formula	symmetry	system	method	remark	result
a-Zn2SiO4	-	reaction Si-O + H2 → Si-H + H-O of one molecule with one Si-O bond, for cleavage of an individual 1.6 Å Si–O bond chosen for a low-lying transition state, target Si bearing 4 O, departing O shared by 1 Si and 1 Zn, bridging angle 109°	r2SCAN on r2SCAN+rVV10 geometries	not checked against measurements; a learned potential made the glass; the search is unsure in glasses with a metal	energy of the molecule beside the bond before it reacts (relative to the free gas and the empty glass) 0.09 eV
Si0.5Ge0.5(100) surface with OH bound to the Si atom and H to the Ge atom of each dimer, on alternating sides of the row	-	Hf atom (in C8H25HfN4; bonded to 4 N, and to O of the surface) of reacted Hf(NMe2)4 (turned into C8H25HfN4 (with H from the slab, on O)), coverage = 0.82/nm2	r2SCAN on r2SCAN+rVV10 geometries	one random arrangement of the alloy; other products may be lower	Bader charge of Hf (ground state) 2.43 e; Bader charge of Hf (with the core hole, counting its charge) 2.45 e; adsorbate's gain of Bader electrons with the core hole (which overstates the charge transfer) 0.23
HI on CH2CHCH2-precovered Ru(0001) (2.9 CH2CHCH2/nm²)	-	periodic surface cell of 1.02 square nanometres	rev-vdW-DF2	this method missed its lab check on clean surfaces	adsorption energy (negative if bound) -0.79 eV
anatase (TiO2)	-	Zn atom occupying a Ti lattice site, charge -1, spin 1/2, about C2v symmetry, nucleus: Zn with 6 O at 2.01 to 2.21 Å, part of the defect, 2.21 Å from the atom with the most spin	PBEsol on HSE06 geometries	this charge is never the stable one	quadrupole coupling eQVzz/h of ⁶⁷Zn 9.53 MHz; net spin on the atom (in its Voronoi cell) 0.004 electrons
diamond cubic Si	Fd-3m	Ni interstitial adjacent to substitutional S, charge +1, spin 1/2, about C1 symmetry, nucleus: Si with 4 Si at 2.35 to 2.37 Å, 4.79 Å from the atom with the most spin	hybrid DFT (HSE06)	the isotropic part lacks core polarization	isotropic ²⁹Si hyperfine coupling a -31.9 MHz; axial ²⁹Si hyperfine coupling b (A∥ = a + 2b) -2.49 MHz
zinc-blende GaSb	F-43m	vanadium atom occupying a Ga lattice site, net spin moment: 2 μB for charge 0, 3 μB for charge -1	HISS	such values missed their lab check	relaxation energy (charge 0, from the geometry of charge -1) 0.13 eV; Huang Rhys factor (charge 0, from the geometry of charge -1) 13; effective phonon energy (charge 0, along the 0/-1 configuration coordinate) 10 meV; relaxation energy (charge -1, from the geometry of charge 0) 0.13 eV; Huang Rhys factor (charge -1, from the geometry of charge 0) 12; effective phonon energy (charge -1, along the 0/-1 configuration coordinate) 10 meV
4H-SiC	-	Ti atom occupying a Si lattice site adjacent to a Mg atom occupying a Si lattice site, 4H polytype, charge -1, C1 symmetry, atom: the defect's Mg, with 4 C as neighbours	DFT (r2SCAN)	-	on-site force constant (stiffest axis, with all other atoms held) 14.1 eV/Å²; on-site force constant (middle axis, with all other atoms held) 12.8 eV/Å²; on-site force constant (softest axis, with all other atoms held) 10.4 eV/Å²
t-ZrO2	-	N interstitial	hybrid DFT (HSE06)	this charge state isn't settled	distance from the N atom to its nearest neighbour, O (charge +5) 1.37 Å
isolated Ga atom dissolved in a-SiO2 (OH:Si = 1:6)	-	charge state 0, averaged over the lowest-energy site in each cell	DFT (r2SCAN)	this method missed its lab check; the glass is a bond-switching model	distance from Ga to its nearest atom 1.58 Å
amorphous multicomponent oxide with In, Ga and Zn cations in a mole ratio of 2:1:1	-	metal atom (of those within 4 Å) whose 1s level changes most at interstitial H (charge +1)	r2SCAN ΔSCF	not checked against measurements; a learned potential made the glass; some sites aren't minima in HSE06; some sites include a lasting rearrangement of the glass	scatter (1σ) of the core-level Zn 2p binding-energy shift (over 7 sites where that is Zn) 0.23 eV
cubic Y2O3	-	Si atom occupying an Y lattice site, Y site, CN = 6 (O), d_avg = 2.28 Å, M = 1 μB (q = 0), 0 μB (q = -1), metastable at q = -1	DD-r2SCAN	one charge is never the lowest (negative U); a lower electronic state was found; the host also self-traps holes; such values missed their lab check	vertical emission energy if radiative (hole capture at charge -1) 5.47 eV
hafnon (HfSiO4)	-	N atom occupying an O lattice site adjacent to an Al atom occupying a Si lattice site, lowest-energy configuration for each charge state	hybrid DFT (HSE06)	the supercell may bias an open shell's anisotropy; not checked against measurements	change in formation energy at a hydrostatic volume change of -1.5% (charge +3, Fermi level at the valence band top) 175 meV; change in formation energy at a hydrostatic volume change of +1.5% (charge +3, Fermi level at the valence band top) -182 meV; change in formation energy at -2% biaxial strain in the (001) plane (charge +3, Fermi level at the valence band top) 353 meV; change in formation energy at +2% biaxial strain in the (001) plane (charge +3, Fermi level at the valence band top) -378 meV; change in formation energy at -1% strain under uniaxial stress along [100] in the most favourable orientation (charge +3, Fermi level at the valence band top) 57 meV; change in formation energy at +1% strain under uniaxial stress along [100] in the most favourable orientation (charge +3, Fermi level at the valence band top) -124 meV
aqueous-phase Si–N bond breaking by H3PO4 in silicon nitride modeled by the Si(NH2)(OH)2-NH2 cluster	-	3 additional explicit water molecules, 1 M etchant, associative mechanism	ωB97M-V/SMD//B3LYP-D4	this method missed its lab check; in ωB97M-V/SMD it lies below a neighboring minimum, so is no barrier from that side	Gibbs energy of the second transition state relative to the separated reactants (H transfer, 25 °C) -25.1 kJ/mol
HfO2/SiO2 on (001) Si0.75Ge0.25 coherently strained to silicon	-	added F atom (bonded to 1 Si at 1.63 Å; 0.4 Å into the Si0.75Ge0.25 from the Si0.75Ge0.25/SiO2 interface at the channel's upper face) at an O vacancy with added 2 F (charge 0; 0.2 Å into the Si0.75Ge0.25 from the Si0.75Ge0.25/SiO2 interface at the channel's upper face) in a stack	PBEsol ΔSCF on HSE06 geometries	atoms' shifts narrowly missed their lab check; one small model of the interface; the alloy is an ordered stand-in	core-level F 1s binding energy (from the valence band maximum of Si0.75Ge0.25, calibrated to one measured line) 685.80 eV
interstitial O near the interface of a-SiO2 on a-InGaZnO4 (interface model 2)	-	z = 0.4 Å into a-SiO2 (z = 0 at interface 2), nearest bonded atoms 2 O at q = +2, 1 Si and 2 Zn at q = -2	hybrid DFT (HSE06)	one site in one model	net spin moment (charge state +2) 0.00 μB; length of the O atom's shortest bond, to O (charge state +2) 1.407 Å; intrinsic atomic orbital (IAO) charge of the O atom (charge state +2) -0.02 e
Bi_6 cluster on Mo(110) with a 1/2 ML (2×1) O overlayer in threefold hollows	-	lowest-lying isomer found, unreacted with the support	RPBE	the same calculation in r2SCAN+rVV10 missed its lab check; a larger cell may hold a lower, longer shape; rests on an intact structure that is metastable against reacting with the surface; a cluster changed between flat and heaped in this method; the flat form isn't level	energy to detach one atom as an isolated adatom -0.07 eV